Simulation summary

crystal	symmetry	case	method	remark	result	experimental value
Sn2Si3Ge5	Cm	V_Ge× center (site 4 of 5), supercell of 30 atoms	DFT-PBE	-	calculated occupied-unoccupied gap 0.000 eV	-
PdNiGeSi	Pmm2	(110) slab, 4.7 Å slab	DFT-PBE	-	mean nearest-neighbour (NN) spacing 2.368 Å; separation of the film's two opposite outermost atomic planes 2.689 Å; shortest nearest-neighbor distance 2.268 Å	-
CaZn2Ge2	P4/nmm	(100) surface, 4.2 Å film	DFT (LDA)	doubtful: it includes the strain energy of another functional's geometry	surface formation energy 0.91 J/m²	-
Al4AsSb3	I-42m	Sb_As× center, 32-atom host supercell, chemical potentials taken from the elemental phases	DFT-PBEsol	-	E_f 0.65 eV	-
zinc-blende GaP	F-43m	(110) surface, 9.6 Å film	SCAN	-	electron affinity 4.39 eV	electron affinity = 3.45 eV (single crystal, (110) face, cleaved surface, approximate preliminary value, photoemission)
Na2BiNbO6	R3	neutral Na vacancy (site 1 of 2), 30-atom cell	DFT-PBE	doubtful: the moment doesn't fit the electron count, so bands are partly filled on this k-mesh	net spin magnetisation per cell 0.824 μB; largest on-site spin moment 0.097 μB	-
KBe2BO3F2	R32	neutral K vacancy, 36-atom cell	DFT-PBE	-	net spin magnetisation per cell 1 μB; largest on-site spin moment 0.079 μB	-
Ti2FeCo2Ga	Cmcm	-	DFT-PBEsol	-	magnetization M 0.37 μB/atom	-
HfZrSi2O8	I-4m2	-	RPBE	-	formation energy from the elements -2.99 eV/atom	-
TiNbO4	-	thin (100)-oriented layer, ~10 Å thick ({110} of the parent tetragonal lattice), outermost O replaced by S	DFT-PBEsol	-	DOS near EF (about ±0.2 eV) 0.520 states/eV per atom; degree of spin polarisation around EF 18.38 %; largest on-site spin moment 0.529 μB	-
MoSn2	P6222	-	PET-OMAD-S (machine-learned potential)	-	V/N 19.1 A^3/atom	-
ZrCuSiAs	P4/nmm	-	DFT-PBEsol	-	V/N 15.8 A^3/atom	-
NiZnSb	F-43m	Au substituting for Ni, 1 in 8	revPBE	doubtful: it includes the strain energy of another functional's geometry	ΔE_sub 0.43 eV	-
NaBi3	P63/mmc	neutral Bi-on-Na antisite, 24-atom cell	rev-vdW-DF2	-	DOS near EF (about ±0.4 eV) 0.487 states/eV per atom	-
MoGeSi	I4mm	-	MACE-MPA-0 (machine-learned potential)	-	bulk modulus B 189 GPa	-
yttrium tantalate	P21	(100) slab, 5.1 Å slab	DFT-PBEsol	-	electron affinity 3.78 eV	-
tin carbide	P3m1	(11-20) slab, 3.6 Å slab	DFT-PBE	-	electron affinity 3.72 eV	-
lithium scandate	P41212	(001) slab, 4.9 Å slab	DFT-r2SCAN	-	surface formation energy 1.35 J/m²	-
Sb2Se2Te	R3m	2D slab, 2 monolayers	PET-MAD-S 1.6+D3(BJ) (machine-learned potential)	-	cleavage energy Ecl 0.38 J/m²	-
TaMoN2	P63/mmc	C substituting for N, 1 in 16	DFT-PBE	doubtful: the cells may differ in a second way, such as a distortion that only some of them made, so their differences needn't come from the stated change	ΔE_sub 0.88 eV	-
aluminum arsenide	-	In_Al center, substitution level 1/27	DFT-PBE	-	cell length a 5.745 Å; average distance from the dopant site to its 4 nearest neighbors 2.623 Å; relative change in volume per atom 0.832 %	-
PbSi2	P3m1	-	DFT-PBE	-	cell length a 4.228 Å; cell parameter along the c axis 10.44 Å; ρ 5.410 g cm⁻³; mean nearest-neighbour (NN) spacing 2.529 Å; shortest nearest-neighbor distance 2.360 Å	-
ScAg	-	(110) film, about 7 Å thick	DFT-r2SCAN	-	DOS near EF (about ±0.2 eV) 1.042 states/eV per atom	-
Cd2I3Cl	-	2D slab	PBE+D3	-	ionization energy 6.35 eV	-